{"formula": "Mo₂Sn₂SeS₇", "sg": "Pm", "xc": "PET-OMAD-S (machine-learned potential)", "remark": "doubtful: it includes the strain energy of another functional's geometry", "enthalpy of mixing ΔH_mix from the Pmmn end members MoSnS₄ and MoSnSe₄ [meV per atom]": 0.615}